[MACE-MPA-0 (machine-learned potential)] Sn4Ge3 [P1, triclinic], neutral missing germanium atom (site 5 of 6), Ge-rich limit, 28-atom supercell: formation energy = 0.6 eV
[r2SCAN] Al4Cu2Fe [I4/mmm, tetragonal]: density of states within about 0.2 eV of the Fermi level = 0.458 states/eV per atom
[HSE06] anticotunnite Mg2Si, silver dopant on a magnesium site (12-fold site), 1 of 16 replaced: density of states within about 0.4 eV of the Fermi level = 0.191 states/eV per atom
[BEEF-vdW] Cu2PdSc2 [P4/mbm, tetragonal] (remark: doubtful: it includes the strain energy of another functional's geometry): formation energy = -0.4 eV/atom
[LDA] AlCu2Ta [P4mm, tetragonal], neutral missing aluminum atom, relative to the pure elements, supercell of 32 atoms (remark: doubtful: it includes the strain energy of another functional's geometry): formation energy = 3.4 eV
[HSE06] Sr3SiO5 [P4/ncc, tetragonal], indium dopant on a strontium site (6-fold site), 1 of 12 replaced: calculated widest gap near the Fermi level = 1.846 eV, calculated gap between filled and empty levels = 1.325 eV, net spin moment of the cell = 1 μB, largest spin moment on one atom = 0.175 μB
[r2SCAN] NbWAlC [P-3m1], Hg substituting for Al, 1 in 8: lattice constant a = 3.063 Å, lattice constant c = 13.79 Å, mean distance from the doped site to its 12 nearest neighbours = 2.974 Å, change in volume per atom = 1.126 %
[PBEsol] NiCo2Fe2(11-20) surface [R3m, rhombohedral], d_slab = 6.2 Å: work function = 4.4 eV
[PBEsol] SnLaO(100) surface [P4/nmm, tetragonal], d_slab = 4.0 Å: surface energy = 0.8 J/m2
[r2SCAN] CrK3H6(110) surface [Fm-3m, cubic], d_slab = 11.9 Å: surface energy = 0.4 J/m2
[HSE06] Sn2Au9W [R3, rhombohedral], distant dopant pair: density of states within about 0.4 eV of the Fermi level = 0.398 states/eV per atom
[PBEsol] ZnAuTi4 [P4/mmm, tetragonal]: lowest optical phonon at the zone centre (negative if imaginary) = 82.91 cm⁻¹